First-principles data

gaseous InF3(SMe2), name: (dimethyl sulfide)trifluoroindium
functional: ωB97X-D3(BJ)
q_Hirshfeld(In): 0.72 e
Hirshfeld atomic charge of each F: -0.37 e
Hirshfeld charge on the dimethyl sulfide ligand: 0.39 e

gaseous InF3(SMe2)⁻, doublet, anion of: (dimethyl sulfide)trifluoroindium
functional: ωB97X-D3(BJ)
q_Hirshfeld(In): 0.32 e
least positive Hirshfeld charge at a single F center: -0.45 e
Hirshfeld charge of the most positive fluorine atom: -0.43 e
Hirshfeld charge on the dimethyl sulfide ligand: 0.01 e
In Hirshfeld spin population: 0.74
minimum Hirshfeld atomic spin population ρ_s(F): 0.07

gaseous InMe3(SMe2)⁻, doublet, in loosely held pieces, anion of: (dimethyl sulfide)trimethylindium
functional: ωB97X-D3(BJ)
remark: the ion is at best metastable
q_Hirshfeld(In): 0.09 e
In Hirshfeld spin population: 0.74

gaseous InBr3(thf), name: tribromo(tetrahydrofuran)indium
functional: ωB97X-D3(BJ)
q_Hirshfeld(In): 0.47 e
least positive Hirshfeld charge at a single Br center: -0.25 e
Hirshfeld charge of the most positive bromine atom: -0.23 e
Hirshfeld charge on the tetrahydrofuran ligand: 0.25 e